Simulation summary

compound, symmetry, system, theory, remark, "theoretical direct gap E_g,dir [eV]"
Ba2SrTi3O9, Cmm2, -, LDA+U, doubtful: this method may have relaxed the cell to another structure than the given one, 2.309
AlPO4 (aluminium phosphate), "P3121, No. 152", on the lattice of FePO4, r2SCAN, -, 5.954
CdO2Sn, "Cm, No. 8", -, HSE06@PBE, -, 1.782
Tl3BiF6, Fm-3m, at 0.5 GPa, PBE0, -, 4.331
BiGe2Sb3Te8, -, 2D slab, PBE0@PBE, -, 1.401
Ag3VO4, C2/c, "+3% biaxial strain in the (001) plane, other dimensions held", PBE, -, 1.285
tetragonal perovskite RbTaO3, P4mm, -, PW91, -, 2.874
ordered Si0.5Ge0.5, "Pmma, No. 51", +1% biaxial strain in the (010) plane, HSEsol, -, 1.038
HfSSe, "R3m, No. 160", -, GW (G0W0@PBE), -, 1.698
ordered MoS1.5Se0.5, -, 2D slab, PBE, -, 1.729
Hf2PtS8Sn, "P2/m, No. 10", -0.8% uniaxial strain along [100], revPBE, -, 0.737
BaHfTi2O7, Imma, -, HSE06, -, 4.086
Mg2N4SiSn, "Pc, No. 7", -, HSE06@PBE, -, 3.375
MgZnSe2, P63mc, -, LDA, -, 1.589
HfSiO4, Cmmm, on the lattice of HfGeO4, PBE, -, 1.578
GeSiAs2O, Cc, -, PBEsol, -, 0.934